First-principles data

| compound | system | method | remark | ¹⁷O quadrupole coupling C_Q (eQV_zz/h) [MHz] |
|---|---|---|---|---|
| amorphous InGaZnO_x (In/Ga/Zn molar ratio 3/1/1) | O atom (bonded to 2 In and 1 Ga at 1.91 to 2.28 Å), defect-free, quenched sample 7 | r2SCAN with semicore states | such values missed their lab check; a learned potential made the glass | 4.98 |